According to r2SCAN, the W2CoB2(121) surface (Immm) (spin-paired calculation) has a work function Φ of 4.68 eV.
At the r2SCAN level, the MgAg6Zn6(13-41) surface (R-3) shows a work function Φ of 4.41 eV.
At the r2SCAN level, the HfGa(100) surface (Pbcm) shows a work function Φ of 4.47 eV.
According to r2SCAN, the (110) surface of Cu11In9 (P2/m) has a work function Φ of 4.29 eV.